{"compound": "a free-standing (001) film of 6 cation layers cut from tetragonal (P42/nmc) HfO2", "system": "indexed on a 3.6 × 3.6 × 5.2 Å cell, with 4 H2O taken up on each face per 25 Å² cell", "method": "r2SCAN+rVV10", "remark": "not checked against measurements; it may have no barrier to the lower form; only metastable", "eff. coordination no., cation layer 1 from the surface, avg. of both faces": 6.7, "eff. coordination no., cation layer 2 from the surface, avg. of both faces": 6.8, "eff. coordination no., cation layer 3 from the surface, avg. of both faces": 6.8}
{"compound": "free-standing GaN(110) film, zinc blende (F-43m), 10 cation layers", "system": "2×2 slab supercell, top and bottom each binding 6 H2O per 57 Å² cell, (hkl) in the 4.5 × 4.5 × 4.5 Å setting", "method": "r2SCAN+rVV10", "remark": "not checked against measurements", "eff. coordination no., cation layer 1 from the surface, avg. of both faces": 4.2, "eff. coordination no., cation layer 2 from the surface, avg. of both faces": 4.0, "eff. coordination no., cation layer 3 from the surface, avg. of both faces": 4.0, "eff. coordination no., cation layer 4 from the surface, avg. of both faces": 4.0, "eff. coordination no., cation layer 5 from the surface, avg. of both faces": 4.0}
{"compound": "(0001)-cut slab of B4 (wurtzite, P63mc) AlN with 2 cationic layers and vacuum on both sides", "system": "2×2 in-plane supercell, A = 33 Å², 3 OH⁻ added to the positive termination and an equal number of H⁺ to the negative one", "method": "r2SCAN+rVV10", "remark": "not checked against measurements; it may have no barrier to the lower form; only metastable", "effective coordination number (ECN) in cation layer 1, counting from the positively polarised face": 3.9, "effective coordination number (ECN) in cation layer 2, counting from the positively polarised face": 3.9}
{"compound": "vacuum-separated Hf0.5Zr0.5O2 (211) slab containing 5 cation planes and constructed from the antipolar orthorhombic structure (space group Pbca)", "system": "orientation referred to a 10.0 Å × 5.2 Å × 5.1 Å cell, cation planes alternately Hf and Zr, 4 surface O per 90 Å² on each face replaced with 2 F apiece", "method": "r2SCAN+rVV10", "remark": "not checked against measurements", "ECN of cation layer 1 from the higher-vacuum-level face": 6.4, "ECN of cation layer 2 from the higher-vacuum-level face": 6.8, "ECN of cation layer 3 from the higher-vacuum-level face": 6.8, "ECN of cation layer 4 from the higher-vacuum-level face": 6.8, "ECN of cation layer 5 from the higher-vacuum-level face": 6.4}